First-principles data

formula & symmetry & case & method & remark & result \\
\hline
Al3Ga3P5As & P2 & neutral Ga-on-P antisite (Ga_P) (site 1 of 3), 24-atom cell & DFT (r2SCAN) & - & mean outward shift of the defect site's first shell of neighbours 0.091 Å; largest shift of a host atom 0.123 Å \\
scandium indium gallium nitride (Sc2In3Ga3N8) & P3m1 & neutral Sc-on-In antisite (Sc_In) (site 3 of 3), 48-atom cell & hybrid DFT (HSE06) & - & mean outward shift of the defect site's first shell of neighbours -0.047 Å; largest shift of a host atom 0.061 Å \\
AgAu3Sn intermetallic & C2/c & neutral missing Sn atom (v_Sn), 30-atom cell & DFT (PBEsol) & - & mean outward shift of the defect site's first shell of neighbours -0.077 Å; largest shift of a host atom 0.113 Å \\
magnesium cadmium zinc oxide (MgCdZn2O4) & P2/m & neutral missing O atom (v_O) (next to 1 Cd, 2 Mg and 3 Zn), 32-atom cell & DFT (r2SCAN) & - & mean outward shift of the defect site's first shell of neighbours -0.031 Å; largest shift of a host atom 0.602 Å \\
V2Al3 intermetallic & C2/m & neutral Al-on-vanadium antisite (Al_V), 30-atom cell & DFT (r2SCAN) & - & mean outward shift of the defect site's first shell of neighbours 0.040 Å; largest shift of a host atom 0.184 Å \\
AlIn5As2Sb4 & Pm & neutral missing In atom (v_In) (site 4 of 5), 24-atom cell & DFT (r2SCAN) & - & mean outward shift of the defect site's first shell of neighbours -0.208 Å; largest shift of a host atom 0.240 Å \\
francium lutetium fluoride (Fr3LuF6) & I4/m & neutral missing Fr atom (v_Fr) (8-fold site), 30-atom cell & DFT (r2SCAN) & - & mean outward shift of the defect site's first shell of neighbours 0.216 Å; largest shift of a host atom 0.430 Å \\
IrCo3Si2 & Pmc21 & neutral Co-on-Ir antisite, 24-atom cell & DFT (r2SCAN) & - & mean outward shift of the defect site's first shell of neighbours -0.030 Å; largest shift of a host atom 0.119 Å \\
SnSi7Ge8 & P-42m & neutral Ge-on-Si antisite (Ge_Si) (site 4 of 4), 32-atom cell & DFT (r2SCAN) & - & mean outward shift of the defect site's first shell of neighbours 0.038 Å; largest shift of a host atom 0.038 Å \\
La2Ru3Fe & R-3m & neutral La-on-Fe antisite, 24-atom cell & DFT (PBEsol) & - & mean outward shift of the defect site's first shell of neighbours 0.113 Å; largest shift of a host atom 0.116 Å \\
potassium iron silver fluoride (KFeAgF6) & C2 & neutral missing F atom (v_F) (site 1 of 3), 27-atom cell & hybrid DFT (HSE06) & doubtful: the result may have an error that comes from the set-up or the analysis & mean outward shift of the defect site's first shell of neighbours 0.295 Å \\
strontium ruthenium aluminum oxide (Sr2RuAlO6) & Fm-3m & neutral missing Sr atom (v_Sr), 40-atom cell & DFT (r2SCAN) & not the ground state & mean outward shift of the defect site's first shell of neighbours 0.055 Å; largest shift of a host atom 0.057 Å \\
Ti2Co4Al3 & P-3m1 & neutral Co vacancy (8-fold site), 36-atom cell & DFT (r2SCAN) & - & mean outward shift of the defect site's first shell of neighbours -0.063 Å; largest shift of a host atom 0.154 Å \\
LuSb2O4Cl & P4/mmm & neutral missing Cl atom (v_Cl), 32-atom cell & DFT (r2SCAN) & - & mean outward shift of the defect site's first shell of neighbours 0.009 Å; largest shift of a host atom 0.048 Å \\
Zn5CdS3Se3 & Cm & neutral missing Se atom (v_Se) (site 2 of 3), 36-atom cell & hybrid DFT (HSE06) & - & mean outward shift of the defect site's first shell of neighbours -0.253 Å; largest shift of a host atom 0.681 Å \\
FeCo14Ge & P4/mmm & neutral Ge-on-Co antisite (site 3 of 5), 32-atom cell & DFT (r2SCAN) & - & mean outward shift of the defect site's first shell of neighbours 0.037 Å; largest shift of a host atom 0.042 Å \\
titanium zinc antimonide (Ti2ZnSb3) & P-4m2 & neutral Zn-on-Sb antisite (Zn_Sb) (5-fold site), 24-atom cell & DFT (r2SCAN) & - & mean outward shift of the defect site's first shell of neighbours 0.063 Å; largest shift of a host atom 0.189 Å \\
LaIr3Zn2 intermetallic & P6/mmm & neutral missing Ir atom (v_Ir), 36-atom cell & DFT (r2SCAN) & - & mean outward shift of the defect site's first shell of neighbours -0.007 Å; largest shift of a host atom 0.109 Å \\
hafnium titanium aluminum carbide (Hf2Ti3Al2C3) & R-3m & neutral missing C atom (v_C) (next to 6 Ti), 40-atom cell & DFT (r2SCAN) & - & mean outward shift of the defect site's first shell of neighbours 0.088 Å; largest shift of a host atom 0.091 Å \\
NbWMoCo5 intermetallic & Amm2 & neutral missing Mo atom (v_Mo), 32-atom cell & DFT (PBEsol) & - & mean outward shift of the defect site's first shell of neighbours -0.077 Å; largest shift of a host atom 0.308 Å \\
Ta2NbW3C6 & Cm & neutral Ta vacancy (site 2 of 2), 24-atom cell & DFT (r2SCAN) & - & mean outward shift of the defect site's first shell of neighbours 0.099 Å; largest shift of a host atom 0.114 Å \\
Hf5Zr3N2 & C2/c & neutral Zr vacancy (13-fold site), 40-atom cell & DFT (r2SCAN) & - & mean outward shift of the defect site's first shell of neighbours 0.095 Å; largest shift of a host atom 0.110 Å \\
Al2Ga4PAs5 & R3 & neutral Ga-on-P antisite (Ga_P), 48-atom cell & DFT (r2SCAN) & - & mean outward shift of the defect site's first shell of neighbours 0.070 Å; largest shift of a host atom 0.099 Å \\
Al6P3AsSb2 & P3m1 & neutral P-on-Al antisite (P_Al) (site 1 of 6), 48-atom cell & hybrid DFT (HSE06) & - & mean outward shift of the defect site's first shell of neighbours 0.062 Å; largest shift of a host atom 0.085 Å \\